Crystal, System, Functional, Remark, Result
AuGa/InP (001), -, DFT-r2SCAN, -, interface energy 0.66 J m-2
Al(001)/Ge(001) contact with an interfacial O interstitial, 1.55×10¹⁴ per cm², DFT-r2SCAN, an idealized interface; this method failed its lab check, energy of segregation from the germanium interior to the interface -2.37 eV; energy of segregation from the aluminum interior to the interface -0.07 eV; partitioning energy (bulk Al minus bulk Ge) -2.30 eV; change in n-type Schottky barrier height (doped − undoped) 0.03 eV
largely disordered Ni3Zr on amorphous HfO2, -, r2SCAN with HSE06 band edges, a learned potential made the glass; doubtful, E_F − E_v at the interface 4.142 eV
P63/mmc C(0001) on P21/m TiS3(001), -, r2SCAN+rVV10, this method failed a lab check: work of separation, W_sep 0.34 J m-2